At the r2SCAN+rVV10 level, Y6FeSb2 (P-62m) shows a mean Bader basin volume (Y) of 20.3 Å³, a mean Bader basin volume (Fe) of 38.3 Å³ and a mean Bader basin volume (Sb) of 42.3 Å³.
At the r2SCAN+rVV10 level, Ga4SnSe7 (Pmn2_1, #31) shows a mean Bader basin volume (Ga) of 14.3 Å³, a mean Bader basin volume (Sn) of 31.9 Å³ and a mean Bader basin volume (Se) of 32.5 Å³.
According to r2SCAN+rVV10, Tl3HgSe2 (C2/m) has a mean Bader basin volume (Tl) of 28.3 Å³, a mean Bader basin volume (Hg) of 27.2 Å³ and a mean Bader basin volume (Se) of 29.7 Å³.
According to DFT (r2SCAN), Ti2RuS4 (C2/m, #12) has a mean Bader basin volume (Ti) of 9.2 Å³, a mean Bader basin volume (Ru) of 13.8 Å³ and a mean Bader basin volume (S) of 20.5 Å³.
At the DFT (r2SCAN) level, BaHgIn3 (I4mm) shows a mean Bader basin volume (Ba) of 29.7 Å³, a mean Bader basin volume (Hg) of 31.4 Å³ and a mean Bader basin volume (In) of 28.7 Å³.
At the DFT (r2SCAN) level, Zr3PtAl3 (Cmcm, #63) shows a mean Bader basin volume (Zr) of 17.0 Å³, a mean Bader basin volume (Pt) of 30.2 Å³ and a mean Bader basin volume (Al) of 16.4 Å³.
According to DFT (r2SCAN), Sc3Ni2IrSn3 (P-62m, #189) has a mean Bader basin volume (Sc) of 11.4 Å³, a mean Bader basin volume (Ni) of 20.1 Å³, a mean Bader basin volume (Ir) of 22.8 Å³ and a mean Bader basin volume (Sn) of 22.4 Å³.
At the DFT (r2SCAN) level, Ba2Zn3Si (Fmmm, #69) shows a mean Bader basin volume (Ba) of 29.5 Å³, a mean Bader basin volume (Zn) of 25.3 Å³ and a mean Bader basin volume (Si) of 31.5 Å³.
At the r2SCAN+rVV10 level, K3Ce3TiSe8 (R-3m, #166) shows a mean Bader basin volume (K) of 22.0 Å³, a mean Bader basin volume (Ce) of 21.5 Å³, a mean Bader basin volume (Ti) of 10.3 Å³ and a mean Bader basin volume (Se) of 38.9 Å³.
At the DFT (r2SCAN) level, Sc8IrAu2 (C2/m) shows a mean Bader basin volume (Sc) of 13.6 Å³, a mean Bader basin volume (Ir) of 43.9 Å³ and a mean Bader basin volume (Au) of 39.9 Å³.
At the r2SCAN+rVV10 level, C17H20ClN (P2_1, #4) shows a mean Bader basin volume (C) of 10.5 Å³, a mean Bader basin volume (H) of 6.9 Å³, a mean Bader basin volume (N) of 10.2 Å³ and a mean Bader basin volume (Cl) of 30.1 Å³.
According to DFT (r2SCAN), ThTl (Pbcm, #57) has a mean Bader basin volume (Th) of 27.9 Å³ and a mean Bader basin volume (Tl) of 31.8 Å³.
At the r2SCAN+rVV10 level, TlZnGaBr4 (P21/m) shows a mean Bader basin volume (Tl) of 31.8 Å³, a mean Bader basin volume (Zn) of 13.0 Å³, a mean Bader basin volume (Ga) of 24.4 Å³ and a mean Bader basin volume (Br) of 36.4 Å³.
According to r2SCAN+rVV10, GaSbTe2 (R-3m, #166) has a mean Bader basin volume (Ga) of 20.1 Å³, a mean Bader basin volume (Sb) of 26.3 Å³ and a mean Bader basin volume (Te) of 34.4 Å³.
At the DFT (r2SCAN) level, LiBi4Nb3O14 (C2/c, #15) shows a mean Bader basin volume (Li) of 3.4 Å³, a mean Bader basin volume (Bi) of 18.1 Å³, a mean Bader basin volume (Nb) of 9.1 Å³ and a mean Bader basin volume (O) of 14.1 Å³.
According to r2SCAN+rVV10, Y7IrSe5 (Cmc2_1, #36) has a mean Bader basin volume (Y) of 17.3 Å³, a mean Bader basin volume (Ir) of 42.2 Å³ and a mean Bader basin volume (Se) of 31.3 Å³.
At the DFT (r2SCAN) level, YZnSn2 (P4/nmm, #129) shows a mean Bader basin volume (Y) of 16.8 Å³, a mean Bader basin volume (Zn) of 17.8 Å³ and a mean Bader basin volume (Sn) of 29.2 Å³.
At the DFT (r2SCAN) level, BaFeAl3 (Pm-3m, #221) shows a mean Bader basin volume (Ba) of 26.0 Å³, a mean Bader basin volume (Fe) of 32.6 Å³ and a mean Bader basin volume (Al) of 15.7 Å³.
At the DFT (r2SCAN) level, MgPd6Te2 (P-62m, #189) shows a mean Bader basin volume (Mg) of 5.1 Å³, a mean Bader basin volume (Pd) of 18.4 Å³ and a mean Bader basin volume (Te) of 19.8 Å³.
According to DFT (r2SCAN), Y3Au2In (P4/mmm, #123) has a mean Bader basin volume (Y) of 16.4 Å³, a mean Bader basin volume (Au) of 31.2 Å³ and a mean Bader basin volume (In) of 33.6 Å³.
At the DFT (r2SCAN) level, CaMgB12 (P4/mmm, #123) shows a mean Bader basin volume (Ca) of 13.1 Å³, a mean Bader basin volume (Mg) of 6.9 Å³ and a mean Bader basin volume (B) of 10.0 Å³.
At the DFT (r2SCAN) level, La3Rh2 (R-3, #148) shows a mean Bader basin volume (La) of 25.5 Å³ and a mean Bader basin volume (Rh) of 27.9 Å³.
At the DFT (r2SCAN) level, Ca2Ni4CuGe3 (P-4m2, #115) shows a mean Bader basin volume (Ca) of 12.9 Å³, a mean Bader basin volume (Ni) of 15.3 Å³, a mean Bader basin volume (Cu) of 14.7 Å³ and a mean Bader basin volume (Ge) of 18.9 Å³.
According to DFT (r2SCAN), Rh2SnTe (P21/c) has a mean Bader basin volume (Rh) of 17.9 Å³, a mean Bader basin volume (Sn) of 18.4 Å³ and a mean Bader basin volume (Te) of 21.3 Å³.